Simulation summary

Crystal & System & Functional & Remark & Segregation energy at the most stable site, relative to an interstitial site in bulk Si (negative = favorable segregation) [eV] \\
\hline
interstitial As at the Σ19 (331)[1-10] symmetric tilt grain boundary in diamond-cubic Si & charge state 0, one solute atom per 0.97 nm² & DFT-r2SCAN & not checked against measurements & -2.00 \\